compound	system	theory	remark	⁶⁹Ga Fermi-contact hyperfine constant [MHz]	principal value of A(⁶⁹Ga) with the smallest magnitude [MHz]	intermediate-magnitude principal value of the ⁶⁹Ga hyperfine tensor [MHz]	principal value of A(⁶⁹Ga) with the largest magnitude [MHz]
amorphous Ga2O3	Ga atom (neighbours O at 1.86, 1.89 and 1.92 Å; nearest metal Ga at 2.82 Å; 3.09 Å from the defect) with the most spin in its sphere at an O vacancy holding one H (charge 0; as H on metal; the missing O was bonded to 3 Ga; nearest metals Ga at 1.8 Å, Ga at 2.3 Å, Ga at 2.8 Å, Ga at 3.1 Å and Ga at 3.6 Å)	r2SCAN	not checked against measurements; a learned potential made the glass; this method's Ga and In couplings were 30 to 70% too small in two measured radicals; the isotropic part lacks core polarization; this form is never the stable one in HSE06	3753	3680	3683	3897